Computed values

Crystal & Case & Method & Quadrupolar coupling constant C$_{Q}$ of chlorine-35 [MHz] & Local spin population from Voronoi analysis [electrons] \\
\hline
monoclinic ZrO$_{2}$ & Nb$_{\mathrm{Zr}}$-Cl$_{\mathrm{O}}$ complex, charge -1, spin 1/2, on the O site with 3 Zr at a mean 2.09 Å, about C1 symmetry, nucleus: Cl with 1 Nb at 2.39 Å, 2 Zr at 2.45 to 2.61 Å and 3 O at 2.64 to 2.72 Å, part of the defect, 2.39 Å from the atom with the most spin & r2SCAN on HSE06 geometries & 11.1 & 0.027 \\